Computed values

According to r²SCAN, orthorhombic SrCaPtAu in #38 has an ε$_1$ at 633 nm of 4.5 and an ε$_2$ at 633 nm of 13.
According to r²SCAN, monoclinic BaMo$_2$O$_4$(PO$_4$)$_2$ in #14 has a conduction-band effective mass of 6.80 mₑ.
According to r²SCAN, tetragonal MgPd$_5$Ga$_2$ in #139 has an electron occupation of the 4d subshell per palladium atom of 9.4, a palladium 4d band centre (filled states only, Fermi level at zero) of -3.14 eV, an electron occupation of the 4s subshell per gallium atom of 1.3, a gallium 4s band centre (filled states only, Fermi level at zero) of -6.66 eV, an electron occupation of the 4p subshell per gallium atom of 2.1 and a gallium 4p band centre (filled states only, Fermi level at zero) of -3.98 eV.
At the r²SCAN level, orthorhombic TiNb$_2$Ir in #40 shows an E$_{form}$ of -0.6 eV/atom.
At the r²SCAN level, hexagonal Zr$_6$SiTe$_2$ in #189 shows a net spin moment with SOC of 0.82 μB per formula unit.
At the r²SCAN level, La2CuAl3 in P63/mmc shows a Bader partial charge averaged over La sites of 1.02 e, a Bader partial charge averaged over Cu sites of -1.03 e and a Bader partial charge averaged over Al sites of -0.34 e.
According to r²SCAN, monoclinic YbAm$_2$NbO$_6$ in #14 has a mean Yb Bader volume of 12.5 Å³, a mean Am Bader volume of 19.1 Å³, a mean Nb Bader volume of 9.1 Å³ and a mean O Bader volume of 13.0 Å³.
At the r²SCAN level, monoclinic LiSrCuO$_2$ in #13 shows an electron effective mass along a direction 12° from [101] of 0.39 mₑ, an electron effective mass along a direction 9° from [10−1] of 0.94 mₑ and an electron effective mass along b of 1.1 mₑ.
According to r²SCAN, tetragonal FeIr$_3$ in #139 has an Im ε$_{inter}$ at ħω = 3 eV of 23 and an Im ε$_{inter}$ at ħω = 5 eV of 8.5.
At the r²SCAN level, Ti2NiIr2AgAl2 in P-4m2 shows a shear modulus μ of 66.4 GPa, a modulus of elasticity of 179 GPa, a Poisson coefficient of 0.35, a volumetric mass density of 10.1 g/cm3, an inverse volume compressibility of 196 GPa and a universal elastic anisotropy (A$_U$) of 2.2.
According to r²SCAN, CaLaAl2Si2 in P-3m1 has an electron occupation of the 5d subshell per lanthanum atom of 2.2, a lanthanum 5d band centre (filled states only, Fermi level at zero) of -2.10 eV, an electron occupation of the 4f subshell per lanthanum atom of 0.1, a lanthanum 4f band centre (filled states only, Fermi level at zero) of -1.83 eV, an electron occupation of the 3p subshell per aluminum atom of 2.3 and an aluminum 3p band centre (filled states only, Fermi level at zero) of -3.40 eV.
At the r2SCAN+rVV10 level, monoclinic C$_8$H$_{12}$O$_2$S in #4 shows an electron effective mass along b of 3.0 mₑ, an effective mass of electrons at an angle of 10° to the normal of the (100) plane of 5.3 mₑ and an electron effective mass at 10° from the c axis of 6.6 mₑ.
According to r2SCAN shifted to the HSE06 gap+SOC, trigonal Bi$_3$OBr$_7$ in #156 has a computed absorption onset relative to the band gap of 0.31 eV, a direct absorption onset at α = 10 μm⁻¹ of 2.66 eV, an α at 589 nm (direct transitions only) of 0.00 per μm and an ideal solar cell efficiency for a 0.5 μm thick absorber with direct absorption only of 11.0 %.
According to r2SCAN+rVV10, UPb₂CaS₆ in P2₁/c, no. 14 has a V$_{zz}$ at the U nucleus of 2.94 ×10²¹ V/m² and an EFG asymmetry (U) of 0.95.
According to r2SCAN+U, monoclinic K$_2$LiPuBr$_6$ in #14 has a first-neighbor distance r(Li–Br) of 2.75 Å, a first-neighbor distance r(Pu–Br) of 2.87 Å and a first-neighbor distance r(K–Br) of 3.31 Å.
At the r2SCAN+rVV10 level, triclinic C$_{13}$H$_{18}$N$_2$O$_6$ in #2 shows an electron occupation of the 2p subshell per carbon atom of 2.6, a centroid of the occupied C 2p PDOS (E$_{VBM}$ = 0) of -5.28 eV, an electron occupation of the 1s subshell per hydrogen atom of 0.6, a centroid of the occupied H 1s PDOS (E$_{VBM}$ = 0) of -6.17 eV, an electron occupation of the 2p subshell per oxygen atom of 4.7 and a centroid of the occupied O 2p PDOS (E$_{VBM}$ = 0) of -4.20 eV.